* W2Ta2SeSTe6 in Pm: r²SCAN (remark: doubtful: it includes the strain energy of another functional's geometry) enthalpy of mixing ΔH$_{mix}$ from the Pm end members WTaSeTe$_{3}$ and WTaSTe$_{3}$ 2.032 meV per atom